Computed values

Bi2In2S5O [P1, No. 1] was studied in rev-vdW-DF2 (remark: doubtful: it includes the strain energy of another functional's geometry), where its energy of mixing from BiInO3 and BiInS3 in the R-3 structure equals 31.74 meV/atom.